LAK on r²SCAN geometries run on a-In–Ga–Zn–O with cation ratio In:Ga:Zn = 2:1:2, Ga atom (bonded to 4 O at 1.83 to 1.92 Å), defect-free, quenched sample 3 (remark: such values missed their lab check; a learned potential made the glass; the sign means little, as η is near 1) finished: quadrupole coupling C_Q of ⁷¹Ga = 15.5 MHz
r²SCAN-D4/SMD//B3LYP-D4 with no outer waters run on the aqueous half-reaction [Ru(OH)3(H2O)3] + H⁺ + e⁻ ⇌ [Ru(OH)2(H2O)4] (remark: the same calculation in ωB97M-V/SMD missed its lab check; the method's mean absolute error on like measurements is 0.26 V) finished: standard reduction potential vs SHE = -0.80 V
r²SCAN on HSE06 geometries run on InGaZnO4 in P2/m, Ga on Zn's site next to N on O's site, Ga and Zn ordered in rows, charge +1, spin 1/2, on the O site with 2 Ga and 2 Zn at a mean 2.03 Å, about Cs symmetry, nucleus: O with 2 Ga at 1.89 to 2.17 Å and 2 Zn at 1.96 to 1.99 Å, 2.79 Å from the atom with the most spin, mean of 2 alike finished: net spin on the atom (in its Voronoi cell) = 0.033 electrons
DD-PBE0 on HSE06 geometries run on monoclinic hafnium oxide, Ni atom occupying a Hf lattice site (NiHf), charge -1, spin 1/2, about C1 symmetry, nucleus: Ni with 6 O at 1.86 to 2.22 Å, part of the defect and with the most spin (remark: transition-metal guests' couplings missed their lab check; the ground state is unsure; the orbital term is left out, and may be large) finished: axial ⁶¹Ni hyperfine coupling b (A∥ = a + 2b) = -66.1 MHz